DFT results

| compound | symmetry | theory | enthalpy of formation [eV atom⁻¹] |
|---|---|---|---|
| Ag₃Ge₅As₄P₂ | I4̄2m | r2SCAN | 0.0 |
| Mn2SiB2 | Cmmm | r2SCAN | -0.3 |
| BaAgTeF | R3̄m | r2SCAN+rVV10 | -2.1 |
| Sc7Hg2B12 | P-3m1 | PBEsol | -0.8 |
| V₅W₄S | Cmcm | r2SCAN | -0.3 |
| Zn₃AsTe₂ | P6₃mc | r2SCAN+rVV10 | -0.3 |
| Cs2Sn2Te5 | I-42m | HSE06+D3 | -0.5 |
| CsZr₄N₅ | R3̄m | PBEsol | -1.6 |